DFT results

According to r²SCAN, NiAl (CsCl prototype), Σ3 (111)[1-10] symmetric tilt grain boundary, Ge on Al site (Al substitutional site, 1.8 Å off the boundary plane, 1 solute/0.57 nm²) (remark: not checked against measurements) has a segregation energy from a substitutional site in bulk NiAl (negative if bound) of -0.32 eV.
At the r²SCAN level, Al replacing Ni at the coincidence-site interface joining the (110) face of NiAl to the N-terminated (000-1) face of wurtzite AlN (antisite on the most compressed Ni position, 1 antisite per 0.93 nm² of interface area, 8:11 surface unit-cell matching, 12.4° relative rotation, AlN strains 3.7% and -2.7%) (remark: not checked against measurements; an idealized interface, with no sites tried inside the AlN; the antisite atom relaxes over 1 Å off that site) shows a segregation energy from a substitutional site in bulk NiAl (negative if bound) of -1.69 eV.
According to RPBE, Mo_Ni at the NiAl(110)//Ru(0001) CSL interface (A = 0.93 nm² per solute, coincidence lattice of 8:15 surface meshes, azimuthal rotation 30°, Ru strained by -0.2% and -2.2%) (remark: not checked against measurements; an idealized interface, with no sites tried inside the Ru) has a segregation energy from a substitutional site in bulk NiAl (negative if bound) (most stable site) of -0.59 eV.
At the r²SCAN level, tungsten substituting for nickel at the coincidence interface of NiAl(110) with body-centered cubic tantalum (110) (A = 0.70 nm² per solute, coincidence lattice of 2:3 surface meshes, azimuthal rotation 0°, Ta strained by 0.1% and 0.1%) (remark: not checked against measurements; an idealized interface, with no sites tried inside the Ta) shows a segregation energy from a substitutional site in bulk NiAl (negative if bound) (most stable site) of -0.86 eV.